Simulation summary

Within DFT-r2SCAN, ZnBeSi2O6 (Ibam) is found to have an effective electron mass in the c direction of 0.52 m₀, an electron m* (∥ a) of 0.53 m₀ and a me* along b of 0.54 m₀.